First-principles data

GGA-PBE gives ordered Hf₀.₅Ti₀.₅O₂ (I4₁/a, tetragonal) (remark: doubtful: the cell and its end members may not have kept one structure) an enthalpy of mixing ΔH_mix from the P42/nmc end members HfO₂ and TiO₂ of -62.88 meV per atom.